First-principles data

V_O defect in the interface region of a-Al$_{2}$O$_{3}$ on a-SiO$_{2}$, 5.2 Å into the amorphous Al2O3 from interface 1, at a site bonded to 4 Al by HSE (remark: one site in one model; this method missed its lab check) -> Fermi-contact term A$_{iso}$ for Al-27, atom of highest spin density, q = +1 299.7 MHz